DFT results

gaseous CH3CO⁺, singlet, cation of: acetyl radical / ωB97X-D3(BJ) / Hirshfeld charge of the CH$_{3}$ group 0.46 e / stockholder (Hirshfeld) charge on the C atom that carries no H 0.46 e / q$_{Hirshfeld}$(O) 0.08 e
the reaction CHC(C)NH2* → CC(C)NH2* + H* on Co(0001) / r2SCAN+rVV10//rev-vdW-DF2 (remark: not checked against measurements) / Δ$_{r}$E for separately adsorbed species 0.14 eV